crystal	symmetry	functional	result
YPd15Bi4	P4/mmm, #123	r²SCAN	nearest neighbours (Pd–Pd) 2.86 Å; nearest neighbours (Pd–Bi) 2.87 Å; nearest neighbours (Y–Pd) 2.90 Å
Ba2Ir2Sn	C2/c	r²SCAN	nearest neighbours (Ir–Ir) 2.51 Å; nearest neighbours (Ir–Sn) 2.78 Å; nearest neighbours (Ba–Ir) 3.25 Å
CsInGa2I8	R-3, #148	r2SCAN+rVV10	nearest neighbours (Ga–I) 2.55 Å; nearest neighbours (In–I) 3.44 Å; nearest neighbours (Cs–I) 4.04 Å
CrNi15Al4	P4/mmm, #123	r²SCAN	nearest neighbours (Cr–Ni) 2.48 Å; nearest neighbours (Ni–Al) 2.48 Å; nearest neighbours (Ni–Ni) 2.48 Å
MgFe4(PO4)4	Pm, #6	r2SCAN+U	nearest neighbours (P–O) 1.49 Å; nearest neighbours (Fe–O) 1.91 Å; nearest neighbours (Mg–O) 1.95 Å
La6SnSb	P4/mmm	r²SCAN	nearest neighbours (La–La) 3.55 Å; nearest neighbours (La–Sb) 3.55 Å; nearest neighbours (La–Sn) 3.56 Å
LaFe3Ge2	P6_3/mmc, #194	r²SCAN	nearest neighbours (Fe–Ge) 2.43 Å; nearest neighbours (Fe–Fe) 2.52 Å; nearest neighbours (La–Ge) 3.13 Å
Cs3Sr2CaF9	P-3m1	r²SCAN	nearest neighbours (Ca–F) 2.25 Å; nearest neighbours (Sr–F) 2.38 Å; nearest neighbours (Cs–F) 3.29 Å
La2Pd3AuSn4	P-4m2, #115	r²SCAN	nearest neighbours (Pd–Sn) 2.61 Å; nearest neighbours (Au–Sn) 2.72 Å; nearest neighbours (La–Sn) 3.48 Å
Rb2AcScS4	P2/m, #10	r2SCAN+rVV10	nearest neighbours (Sc–S) 2.64 Å; nearest neighbours (Ac–S) 2.94 Å; nearest neighbours (Rb–S) 3.24 Å
Li4FeSi2O7	Cc, #9	r2SCAN+U	nearest neighbours (Si–O) 1.61 Å; nearest neighbours (Li–O) 1.90 Å; nearest neighbours (Fe–O) 1.99 Å
Sc2Hf2Sn2C	I4/mmm, #139	r²SCAN	nearest neighbours (Hf–C) 2.22 Å; nearest neighbours (Sc–C) 2.33 Å; nearest neighbours (Sc–Sn) 3.02 Å
Cu2MnAlSe4	I-4, #82	r²SCAN	nearest neighbours (Al–Se) 2.40 Å; nearest neighbours (Cu–Se) 2.41 Å; nearest neighbours (Mn–Se) 2.49 Å
C6H8O4Zn	P2/c, #13	r2SCAN+rVV10	nearest neighbours (H–C) 1.09 Å; nearest neighbours (C–O) 1.26 Å; nearest neighbours (Zn–O) 1.95 Å
Ba8Nb7O24	P3m1, #156	r²SCAN	nearest neighbours (Nb–O) 1.84 Å; nearest neighbours (Ba–O) 2.67 Å
Tl2VCl4	I4/mmm, #139	r2SCAN+U+rVV10	nearest neighbours (V–Cl) 2.45 Å; nearest neighbours (Tl–Cl) 3.12 Å
NaZn2InTe4	I-42m	r2SCAN+rVV10	nearest neighbours (Zn–Te) 2.67 Å; nearest neighbours (In–Te) 2.80 Å; nearest neighbours (Na–Te) 2.92 Å
NdUBr6	Amm2, #38	r2SCAN+rVV10	nearest neighbours (Nd–Br) 2.92 Å; nearest neighbours (U–Br) 2.93 Å
Sr5Zn2Sn	I4/mcm, #140	r²SCAN	nearest neighbours (Zn–Zn) 2.50 Å; nearest neighbours (Sr–Zn) 3.41 Å; nearest neighbours (Sr–Sn) 3.54 Å
Zr2CuGa3	P63/mmc	r²SCAN	nearest neighbours (Cu–Ga) 2.57 Å; nearest neighbours (Zr–Zr) 2.98 Å
C14H24F4N4Ti	P-1, #2	r2SCAN+rVV10	nearest neighbours (H–C) 1.08 Å; nearest neighbours (N–C) 1.35 Å; nearest neighbours (C–C) 1.36 Å; nearest neighbours (Ti–F) 1.85 Å
C11H11F2NO3	P21	r2SCAN+rVV10	nearest neighbours (H–N) 1.02 Å; nearest neighbours (H–O) 1.06 Å; nearest neighbours (C–H) 1.08 Å; nearest neighbours (C–O) 1.22 Å; nearest neighbours (C–F) 1.36 Å; nearest neighbours (C–C) 1.39 Å
ScRh4CuGa2	P4/mmm, #123	r²SCAN	nearest neighbours (Rh–Cu) 2.58 Å; nearest neighbours (Rh–Ga) 2.58 Å; nearest neighbours (Sc–Rh) 2.66 Å
Ba3Ca2Ag4	C2/m, #12	r²SCAN	nearest neighbours (Ag–Ag) 2.90 Å; nearest neighbours (Ca–Ag) 3.08 Å; nearest neighbours (Ba–Ag) 3.47 Å